Computed values

IrSbTe (space group P213), (001) surface, 6.4 Å film by r2SCAN meta-GGA -> surface energy 0.98 J/m²
(010)-oriented Rb$_2$NaMnO$_4$ surface (space group P2$_1$/m), 11.9 Å thick film by r2SCAN meta-GGA -> electron affinity 2.27 eV